Crystal, Symmetry, Case, Theory, Remark, Result
diamond cubic Si, Fd-3m, "(Oᵢ + Oᵢ) complex, charge 0, Cs symmetry, local vibrational mode: the 4th highest of 4", DFT-r2SCAN, -, ν_harm 660 cm^-1; harmonic frequency with ¹⁸O replacing ¹⁶O at both O sites of the defect 653 cm^-1
gas-phase dissociative electron attachment e⁻ + AsH(NHMe)2 → As(NHMe)2 + H⁻, -, -, r2SCAN-D4//ωB97X-D3(BJ), not checked against measurements, thermochemical onset at 0 K 2.14 eV
BH2I adsorbed on Mo(321), -, -, detailed balance with unit sticking on RPBE//rev-vdW-DF2, the same calculation in rev-vdW-DF2 missed its lab check on binding energies, base-10 logarithm of the desorption rate constant in s⁻¹ at 200 °C -7.8; base-10 logarithm of the desorption rate constant in s⁻¹ at 300 °C -3.6; base-10 logarithm of the desorption rate constant in s⁻¹ at 400 °C -0.6
gaseous ZrCl3(OSiMe3), -, name: trichloro(trimethylsiloxo)zirconium, ωB97M-V without VV10//ωB97X-D3(BJ), not checked against measurements, static electronic polarizability (αxx + αyy + αzz)/3 21.9 Å^3
gas-phase ion-pair formation e⁻ + PH2(OiPr) → PH(OiPr)⁺ + H⁻ + e⁻, -, -, ωB97M-V//ωB97X-D3(BJ), not checked against measurements, thermochemical onset at 0 K 9.97 eV
"InGaZnO₄ (amorphous, quench rate = 270 K/ps)", -, "In atom (bonded to 4 O at 2.02 to 2.10 Å), undefected host, quenched structure no. 6", r2SCAN with semicore states, "such values missed their lab check, which had only other elements; a learned potential made the glass", C_Q (e²qQ/h) of ¹¹⁵In 231 MHz
Si₂N₂O, Cmc2₁, "(V_N + F_O) complex, charge -1, spin 1/2, about C1 symmetry, nucleus: Si with 1 O at 1.66 Å, 2 N at 1.78 to 1.81 Å and 1 Si at 2.52 Å, 3.01 Å from the atom with the most spin", PBEsol on HSE06 geometries, -, net spin within the atom's Voronoi cell 0.132 electrons
one V atom on free-standing monolayer 1H-MoS2 with a vacancy of one Mo and three of its S neighbours (cut from the upper face), -, "where it lands from above, in a periodic sheet of 77 atoms", r2SCAN+rVV10, -, energy of the highest occupied state referenced to the atom-side vacuum level -5.86 eV; E_LUMO − E_vac (atom side) -5.26 eV